AlCl3(a) → AlCl2(a) + Cl(a) on NiAl(110)-Al/Ni | optB88-vdW//rev-vdW-DF2 (remark: the same calculation in rev-vdW-DF2 missed its lab check) | forward activation barrier from the adsorbed reactant: 0.40 eV | TS energy vs. gas-phase reactant: -1.33 eV
InGaZnO4 in P2/m, Al-on-Ga substitution, net charge 0, row-wise ordering of Ga and Zn atoms | r2SCAN meta-GGA | mean Bader charge on 3 O atoms at 1.8 Å from the defect centre: -1.43 e | Bader atomic charge at a single O site (distance to defect centre: 1.9 Å): -1.41 e | Bader atomic charge at a single O site (distance to defect centre: 2.1 Å): -1.36 e | Bader atomic charge at a single Ga site (distance to defect centre: 3.1 Å): 1.92 e | mean Bader charge on 2 Zn atoms at 3.2 Å from the defect centre: 1.33 e | mean Bader charge on 2 Ga atoms at 3.3 Å from the defect centre: 1.93 e
wurtzite AlN with P on 8.33% of the anion sites, stress-free, Al48P4N44 cell | r2SCAN+rVV10 | average effective coordination number of Al: 3.8 | mean bond length around Al: 1.909 angstrom | average effective coordination number of N: 4.0 | mean bond length around N: 1.903 angstrom | average effective coordination number of P: 4.2 | mean bond length around P: 2.261 angstrom
amorphous mixed oxide of indium, gallium and zinc in the atomic proportions 5:1:6, O atom (bonded to 3 In and 1 Zn; 3.00 Å from the defect) at an O vacancy holding one H (charge -1; as H on metal; the missing O was bonded to 2 In and 2 Zn; nearest metals In at 1.6 Å, In at 1.9 Å, In at 2.5 Å, Zn at 2.5 Å and Zn at 2.8 Å) | LAK on r2SCAN geometries (remark: such values missed their lab check; a learned potential made the glass; it may ionize in a larger cell; metals trap two of the electrons, and in HSE06 such forms are almost never as stable as charge +1; includes a lasting rearrangement of the glass; the sign means little, as η is near 1) | oxygen-17 quadrupolar coupling C_Q: 2.40 MHz
atomically rough fcc Cu(100) (Cu adatoms on random lattice sites, θ = 0.5 ML), 2-sample average, 102 Å² lateral cell | r2SCAN meta-GGA (remark: not checked against measurements) | fraction of reflected electrons with conserved in-plane wavevector: 0.38 | probability of electron reflection into another band: 0.00
aqueous cleavage of the In-O bond of In(OH)2(H2O)-OSn(OH)3 (a cluster model of an oxide of In, Ga, Zn or Sn, such as IGZO or ITO) by HF2⁻, 3 additional explicit waters, etchant concentration 1 mol/L, via initial coordination of the entering group to the metal | ωB97M-V/SMD//B3LYP-D4 (remark: this method missed its lab check; rough, as its top isn't a saddle; the metal has fewer neighbors than in many solids, so may react far more easily than its film; the metal may hold too few waters; ωB97M-V's barriers on metals are below measured ones; forms with a further bridge, which can be much lower, were left out) | gas-phase electronic contribution to the activation free energy at 25 °C: 10.3 kJ/mol | continuum solvation contribution to the Gibbs energy of activation at 25 °C: 26.4 kJ/mol | ZPE correction to the activation free energy at 25 °C: -2.9 kJ/mol | ΔH_therm contribution to ΔG‡(25 °C): 0.0 kJ/mol | entropy term (-TΔS) of the free energy barrier at 25 °C: -1.0 kJ/mol
(-111) facet of monoclinic HfO2 hydroxylated to 2.3 terminal and 2.3 bridging OH sites per nm², band of the rock of CH3 bonded to N (the 3rd highest in wavenumber of 3 such; 2 modes per cell) at the reacting site after the step O-H* + SiMe2(NMe2)2 → O-SiMe2(NMe2)* + HNMe2, supercell cross-section 1.3 nm² | r2SCAN+rVV10 (remark: such values missed their lab check in r2SCAN+rVV10; the product may have lower forms) | lowest harmonic frequency in the band: 1115 cm⁻¹ | harmonic wave number of the uppermost mode in the band: 1122 cm⁻¹
the gas-phase dissociation MoCl4(NH2)⁺ → MoCl4⁺ + NH2 | ωB97M-V//ωB97X-D3(BJ) (remark: not checked against measurements) | dissociation energy at 0 K: 1.81 eV